DFT results

With r²SCAN, we obtain for Ni3PdSi4 (P21/m) a Ni 3d orbital occupancy per atom of 8.9, an occupied Ni 3d band centre relative to E$_F$ of -3.00 eV, a Pd 4d orbital occupancy per atom of 9.2, an occupied Pd 4d band centre relative to E$_F$ of -4.88 eV, a Si 3p orbital occupancy per atom of 2.8 and an occupied Si 3p band centre relative to E$_F$ of -4.65 eV.
With r²SCAN, we obtain for SrAu2 (Imma) an Au 5d orbital occupancy per atom of 9.8 and an occupied Au 5d band centre relative to E$_F$ of -4.45 eV.
With r2SCAN+U, we obtain for MoTl$_2$NaF$_6$ (#225) a Tl 6s orbital occupancy per atom of 1.9, a centroid of the occupied Tl 6s PDOS (E$_{VBM}$ = 0) of -3.43 eV, a Tl 6p orbital occupancy per atom of 0.4, a centroid of the occupied Tl 6p PDOS (E$_{VBM}$ = 0) of -4.43 eV, a Mo 4d orbital occupancy per atom of 3.9 and a centroid of the occupied Mo 4d PDOS (E$_{VBM}$ = 0) of -2.43 eV.
With r²SCAN, we obtain for Au$_3$Ca$_3$Ge (#12) an Au 5d orbital occupancy per atom of 9.8, an occupied Au 5d band centre relative to E$_F$ of -4.80 eV, a Ge 4s orbital occupancy per atom of 1.7, an occupied Ge 4s band centre relative to E$_F$ of -8.38 eV, a Ge 4p orbital occupancy per atom of 3.6 and an occupied Ge 4p band centre relative to E$_F$ of -2.68 eV.